[DFT (r2SCAN)] amorphous In2O3, O atom (bonded to 4 In; 2.95 Å from the defect) (the higher in coupling of 2 such) at interstitial H (charge -1; as H on metal; nearest metals In at 1.8 Å, In at 1.9 Å, In at 2.8 Å, In at 2.9 Å and In at 3.5 Å) (remark: such values missed their lab check; a learned potential made the glass; usually not the lowest form at this charge): nuclear quadrupole coupling constant C_Q of ¹⁷O = -1.71 MHz, EFG asymmetry parameter η = 0.70
[r2SCAN+rVV10] Ru(0001) with 1.0 Cl/nm² on the terrace, etch step *RuOCl + *Cl → RuOCl2(g) (the Ru is an adatom, and takes Cl from the terrace), 1.01 nm² slab cell (remark: not checked against measurements; a higher saddle may lie on the way; the open-shell product is less sure): overall activation energy with desorption included, taken as the largest climb from any state to a later one = 6.06 eV